First-principles data

c-Si, Co_Si defect, charge 0, spin 1/2, about C3v symmetry, nucleus: Si with 4 Si at 2.35 to 2.36 Å, 5.91 Å from the atom with the most spin, mean of 3 alike / DD-PBE0 on HSE06 geometries (remark: not fully relaxed; may be spin-contaminated) / local spin population from Voronoi analysis 0.017 electrons
4H-SiC (P63mc), Ge on Si's site next to interstitial H, 4H polytype, charge 0, spin 1/2, on the quasi-cubic site of Si, about Cs symmetry, nucleus: Si with 4 C at 1.89 to 1.91 Å and 1 H at 1.93 Å, 1.93 Å from the atom with the most spin / PBEsol on HSE06 geometries (remark: this charge is never the stable one) / local spin population from Voronoi analysis 0.019 electrons
quartz (SiO2) (P3_221, no. 154), Al_Si defect, charge 0, spin 1/2, about C1 symmetry, nucleus: Si with 4 O at 1.60 to 1.62 Å, 3.99 Å from the atom with the most spin / HSE06 (remark: HSE06, which gave the structure, may spread the hole too far) / local spin population from Voronoi analysis -0.001 electrons / PAW-sphere s spin population of the atom -0.001 electrons / atomic p spin population ρp (PAW sphere) -0.001 electrons / atomic d spin population ρd (PAW sphere) 0.001 electrons
baddeleyite-type HfO2, Ti_Hf defect, charge -1, spin 1/2, about C1 symmetry, nucleus: Hf with 7 O at 2.04 to 2.29 Å, 3.22 Å from the atom with the most spin / PBEsol on HSE06 geometries / local spin population from Voronoi analysis 0.002 electrons
β-Si3N4, Ti_i defect, charge 0, spin 1, about Ci symmetry, nucleus: Si with 4 N at 1.72 to 1.76 Å, 2.8 Å from the atom with the most spin, mean of 2 alike / PBEsol on HSE06 geometries (remark: this charge is never the stable one) / local spin population from Voronoi analysis 0.031 electrons